Task: estimate the LAK on r2SCAN geometries result for an O atom (bonded to 2 In and 1 Zn; to 3 In and 1 Zn without the defect; 3.85 Å from the defect) at an O vacancy holding one H (charge -1; as H on metal; the missing O was bonded to 1 In, 1 Ga and 1 Zn; nearest metals Ga at 1.4 Å, In at 1.7 Å, Zn at 2.2 Å, Zn at 3.3 Å and In at 3.5 Å) in a-InGaZnO<sub>4</sub> (remark: such values missed their lab check; a learned potential made the glass; metals trap two of the electrons, and in HSE06 such forms are almost never as stable as charge +1).
Answer: ¹⁷O NMR quadrupolar coupling parameter C_Q 3.84 MHz